DFT (PBEsol) run on orthorhombic ZrTiNb2N4 in Pmm2 finished: volume = 10.5 Å^3/atom
DFT (PBEsol) run on tetragonal LaLuV2O8 in I-4m2 finished: lowest optical phonon frequency at Γ (imaginary shown as negative) = 73.04 1/cm, average electronic part of the relative permittivity = 4.385, n_avg (long-wavelength limit, mean over directions) = 2.094, birefringence (n_e − n_o) = 0.209
DFT (r2SCAN) run on hexagonal Ti3C2V in P63/mmc finished: density of states N(E) averaged over approximately E_F ± 0.4 eV = 0.698 states/eV per atom
PET-OMat-S+D3(BJ) (machine-learned potential) run on tetragonal Ga5P2Sb3 in I-4m2 finished: arithmetic mean of the Voigt and Reuss shear moduli = 34.09 GPa, polycrystalline Young's modulus (Hill) = 85.87 GPa, C11 = 113.0 GPa, C12 = 23.86 GPa, C13 = 43.70 GPa, C33 = 87.73 GPa
DFT (PBEsol) run on monoclinic K2Na2ZrS3Se in Cm (remark: without LO-TO splitting) finished: ω_max(Γ) = 379 1/cm
DFT (LDA) run on monoclinic In2TeS4 in C2/m, biaxially strained by -0.75% in the (001) plane finished: volume = 24.1 Å^3/atom
DFT (r2SCAN) run on trigonal Nb3TiC2Ge2 in P3m1 finished: formation enthalpy = -0.69 eV/atom
DFT (PBEsol) run on Ni6In5Sn in R32 finished: lowest optical phonon frequency at Γ (imaginary shown as negative) = 65.36 1/cm